Computed values

cobalt chromium oxide (Co$_3$CrO$_8$) (space group C2/m, No. 12) | r2SCAN+U+rVV10 | in-plane electron mass 2.5 m_0 | electron effective mass for density of states calculations 4.6 m_0 | effective density of states for electrons at T = 300 K 2.5e+20 cm^-3 | energy distance to the next-lowest conduction band with the same spin orientation 0.57 eV | spin splitting between the conduction band edges 0.57 eV | effective hole mass 2.3 m_0
lithium gadolinium uranium nitride (Li$_6$Gd$_2$UN$_6$) (space group P$\bar{3}$1m, No. 162) | r2SCAN | formation energy from the elements -1.2 eV/atom
SbNS$_2$Cl$_8$ (space group P2$_1$/c, No. 14) | r2SCAN+rVV10 | 3p orbital population per S atom (occupied states) 3.0 | occupied S 3p band center relative to the valence band maximum -4.30 eV | 3p orbital population per Cl atom (occupied states) 5.3 | occupied Cl 3p band center relative to the valence band maximum -1.79 eV
lanthanum rhenium silicide (LaRe$_2$Si$_2$) (space group Imma, No. 74) | r2SCAN | ρλ along the worst axis 104 ×10⁻¹⁶ Ω m²
Ge$_3$Sb$_4$O$_{12}$ (space group I$\bar{4}$3d, No. 220) | r2SCAN | average Bader charge of Ge 2.51 e | average Bader charge of Sb 2.06 e | average Bader charge of O -1.31 e
Ba$_2$Ag$_5$Al$_5$ intermetallic (space group Amm2, No. 38) | r2SCAN | unscreened Drude plasma energy 2.76 eV | smallest eigenvalue of the unscreened plasma frequency tensor 2.61 eV | energy of the lowest plasmon mode 10.36 eV | plasmonic quality factor −ε$_1$/ε$_2$ at 633 nm 0.12 | α$_s$ (opaque sample) 42 % | T$_{lum}$ (film thickness 10 nm) 22 %
Fe2Sn (space group Pnma) | r2SCAN | d ln M/d ln V 0.78 | bulk modulus of elasticity 104 GPa
bismuth palladium oxide (Bi$_4$Pd$_6$O$_{19}$) (space group I23, No. 197) | r2SCAN | avg. Bader vol. (Bi) 17.1 Å3 | avg. Bader vol. (Pd) 10.3 Å3 | avg. Bader vol. (O) 11.6 Å3
Y$_4$Ru$_2$Pt intermetallic (space group R$\bar{3}$m, No. 166) | r2SCAN | yttrium 4d density of states at the Fermi energy per eV per yttrium atom 0.49 | ruthenium 4d density of states at the Fermi energy per eV per ruthenium atom 0.24 | platinum 5d density of states at the Fermi energy per eV per platinum atom 0.11
lithium samarium germanide (Li$_4$Sm$_3$Ge$_4$) (space group Immm, No. 71) | r2SCAN | avg. Im ε$_{inter}$ for λ from 800 to 2500 nm 16
NaUO$_2$Br$_2$ (space group Amm2, No. 38) | r2SCAN+U shifted to the HSE06 gap | photon energy at which the direct absorption coefficient reaches 1 μm⁻¹ 4.60 eV | calculated E$_{onset}$ − E$_g$ 0.92 eV | photon energy at which the direct absorption coefficient reaches 10 μm⁻¹ 5.08 eV | direct optical absorption coefficient α at λ = 589 nm 0.00 per μm | theoretical maximum power conversion efficiency of a 0.5 μm thick solar cell from direct absorption 0.0 %
Li$_2$Sn(OH)$_6$·2H$_2$O (space group P2$_1$/c, No. 14) | HSE06 | calculated band-gap energy 6.3 eV
thallium magnesium chloride (Tl$_3$Mg$_2$Cl$_7$) (space group Cmmm, No. 65) | r2SCAN+rVV10 | calculated band-gap energy 3.9 eV
EuYGe2O7 (space group C2) | r2SCAN | hole mass along the b-axis 4.5 m_0 | effective hole mass m$_h$ parallel to [101] 7.8 m_0 | hole effective mass along a direction 22° from [10$\bar{1}$] 18 m_0
Lu$_2$OsPd intermetallic (space group P4/mmm, No. 123) | r2SCAN | avg. Bader vol. (Lu) 13.8 Å3 | avg. Bader vol. (Os) 25.1 Å3 | avg. Bader vol. (Pd) 23.5 Å3
LaRuGa6 (space group P4/mmm) | r2SCAN | electric field gradient V$_{zz}$ at La 8.09 ×10²¹ V/m² | lanthanum electric field gradient (EFG) asymmetry parameter 0.00 | unsigned quadrupole coupling constant (QCC) of La 40.3 MHz | La NQR frequency ν$_{NQR}$ (highest line) 8.64 MHz | electric field gradient V$_{zz}$ at Ru 2.03 ×10²¹ V/m² | ruthenium electric field gradient (EFG) asymmetry parameter 0.00